Formula	Space group	Theory	Result
Zr2NbAu	P4/mmm	HSE06	calculated band-gap energy 0.00 eV
orthorhombic In5Sb3Se3	Pmm2	PET-OMat-S (machine-learned potential)	softest optical mode frequency at q = 0 (negative if unstable) 24.68 cm-1